Crystal, Space group, Case, Functional, Remark, Result, expt.
rock-salt CV, -, -, DFT-PBE, -, average DOS within approximately ±0.2 eV of the Fermi level 0.577 states/eV per atom; mean carrier speed at the Fermi energy 4.592 10⁵ m/s; GH 210.8 GPa; E_Hill 513.8 GPa; elastic tensor component C11 643.7 GPa; elastic tensor component C12 135.0 GPa, "shear modulus 157 GPa (298 K), Young's modulus 434 GPa (297 K)"
L12 Co3Nb, "Pm-3m, #221", -, rSCAN, -, average DOS within approximately ±0.2 eV of the Fermi level 0.728 states/eV per atom; mean carrier speed at the Fermi energy 3.144 10⁵ m/s, -
HfN5Nb2Ta2, "I4mm, #107", -0.75% isotropic strain within the (001) plane, DFT-r2SCAN, doubtful, average DOS within approximately ±0.2 eV of the Fermi level 0.321 states/eV per atom, -
Cu2Zn, "I4/mmm, #139", -, DFT-PBEsol, -, average DOS within approximately ±0.2 eV of the Fermi level 0.307 states/eV per atom; mean carrier speed at the Fermi energy 10.08 10⁵ m/s, -
La2MnFeO6, R-3, -, DFT-PBE, -, average DOS within approximately ±0.2 eV of the Fermi level 0.331 states/eV per atom; spin polarization near the Fermi level -99.93 %; max. atomic spin moment ms 3.456 μ_B, -
SnTi3, "Cmcm, #63", -1% isotropic strain within the (010) plane, DFT-PBE, -, average DOS within approximately ±0.2 eV of the Fermi level 0.957 states/eV per atom; total energy per atom referenced to zero strain 2.269 meV/atom; average of the two in-plane principal stresses (tension taken as positive) -1.972 GPa, -
Re2Se3Te, "P3m1, #156", -, PBE+D3(BJ), -, average DOS within approximately ±0.2 eV of the Fermi level 0.797 states/eV per atom; spin polarization near the Fermi level 15.92 %; max. atomic spin moment ms 0.274 μ_B, -
NiSi4TiZr2, "Pm, #6", -3% axial strain in the [010] direction, WC, -, average DOS within approximately ±0.2 eV of the Fermi level 0.536 states/eV per atom, -
AsGaS2Se2, "P2/m, #10", -, DFT-PBEsol, -, average DOS within approximately ±0.2 eV of the Fermi level 0.525 states/eV per atom, -
HgMn4Pb, "P-6m2, #187", +1.2% isotropic strain within the (10-10) plane, DFT-PBEsol, -, average DOS within approximately ±0.2 eV of the Fermi level 0.899 states/eV per atom; spin polarization near the Fermi level 15.45 %; max. atomic spin moment ms 3.457 μ_B; average of the two in-plane principal stresses (tension taken as positive) 1.762 GPa, -
CoHfNi2Si4, "Pm, #6", "ε = +1.6% along [100], all other strain components zero", DFT-PBE, -, average DOS within approximately ±0.2 eV of the Fermi level 0.529 states/eV per atom; total energy per atom referenced to zero strain 2.524 meV/atom; longitudinal stress in uniaxial tension (+) or compression (−) 3.745 GPa, -
MoSe6W, "P4/mmm, #123", -, revTPSS, doubtful, average DOS within approximately ±0.2 eV of the Fermi level 0.712 states/eV per atom, -